Simulation summary

With r²SCAN, we obtain for an O atom (neighbours Zn at 1.97 Å (which has 4 O), In at 2.07 Å (5 O), In at 2.09 Å (5 O); 2.4 Å from the defect) at an O vacancy (charge +1; the missing O was bonded to 2 In, 1 Ga and 1 Zn; nearest metals Ga at 1.5 Å, Zn at 2.0 Å, In at 2.1 Å, In at 2.6 Å and Zn at 3.3 Å) in a-InGaZnO4 (cooling rate 3 K/ps) (remark: not checked against measurements; a learned potential made the glass; this form is never the stable one in HSE06) a ¹⁷O a_iso of -34.3 MHz, an oxygen-17 principal hyperfine parameter A of smallest magnitude of -27.5 MHz, a ¹⁷O hyperfine coupling A_yy (intermediate-magnitude principal value) of -28.0 MHz and a largest-magnitude ¹⁷O A-tensor principal component of -47.4 MHz.
Calculations on the CsCl-type NiAl(110) / L12 Al3Sc(111) junction (listed bottom to top, common cell with 10:4 surface unit cells, peak strain 0.6%, successive crystals' close-packed directions rotated 6°) with r2SCAN + Landauer transport (remark: this method missed its lab check on sharp joins of pure metals; an idealized interface) yield a RA of 1.87 fΩ m², a mode-averaged reflection probability of electrons injected from the bottom NiAl electrode of 70.3 %, a mean R for electrons entering the interface from the upper Al3Sc of 43.7 % and a ballistic Landauer conductance per unit area of 0.3050 ×10¹⁵ S/m².
Calculations on an O atom (bonded to Ti of the surface) of reacted N2O (split into N2 (with no bond to the surface) and O (on Ti)) on TiN(111), with a full layer of O in the places of the next N, and H on one O in three (coverage 1.08 per nm²) with r2SCAN on r2SCAN+rVV10 geometries (remark: an idealized termination; other products may be lower) yield a ground-state partial charge on O from Bader analysis of -0.93 e, a final-state partial charge on O from Bader analysis, including the charge of the core hole of -0.62 e and an increase in the adsorbate's Bader electron population with the core hole (an overestimate of the charge transfer) of 0.69.
With scalar-relativistic r2SCAN, we obtain for the Li–Os pair (neutral atoms, isolated) (lowest-energy electronic state found) an energy of the next electron configuration found above the lowest at 0.2 Å separation of 0.70 eV, an energy of the next electron configuration found above the lowest at 0.25 Å separation of 0.35 eV, an energy of the next electron configuration found above the lowest at 0.3 Å separation of 0.14 eV, an energy of the next electron configuration found above the lowest at 0.35 Å separation of 0.76 eV, an energy of the next electron configuration found above the lowest at 1.2 Å separation of 0.45 eV and an energy of the next electron configuration found above the lowest at 1.3 Å separation of 0.22 eV.
With PBE0-D3(BJ)//ωB97X-D3(BJ), we obtain for the gas-phase ion-pair formation e⁻ + 1-C6H12 → CH3CH2CH2CHCHCH2⁺ + H⁻ + e⁻ (parent molecule: 1-hexene) (remark: not checked against measurements) a 0 K thermochemical threshold energy of 10.08 eV.
With rev-vdW-DF2, we obtain for the reaction Ir(acac)3* → Ir(CH3C(O)CC(CH3)O)(acac)2* + H* on Ir(111) precovered with 1.9 acac per nm² (1.61 nm² cell, acac: acetylacetonate) (remark: this method missed its lab check on clean surfaces' barriers; the barrier may be too high, as the path starts above the reactants' lowest state; any barrier to entering the layer is left out) an apparent activation barrier, referenced to the gas-phase reactant of -0.16 eV.
Calculations on C_i at the C-terminated core of the 30° Shockley partial of a basal-plane dislocation in silicon carbide (P6_3mc) (4H polytype, Burgers vector 1/3⟨1-100⟩, line along ⟨11-20⟩, glide plane (0001), core structure: glide set, with its core atoms paired along the line, one defect per 12.3 Å of line) with r²SCAN yield a distance of the lowest-energy site from the dislocation core centre, charge state 0 of 0.7 angstrom and a Voronoi excess volume, before segregation, of its most favourable core site at charge 0 of 1.8 %.
Calculations on polar orthorhombic (Pca21) ZrO2 with Sr on 3.12% of the cation sites and Mo on 3.12% of the cation sites (stress-free, one quasi-random Zr30SrMoO64 cell, single domain, axis 1 the long one and 3 along the polarization as counted from fluorite) with r²SCAN (remark: not checked against measurements) yield an elastic constant C44 of 80 GPa, an elastic constant C55 of 67 GPa and an elastic constant C66 of 108 GPa.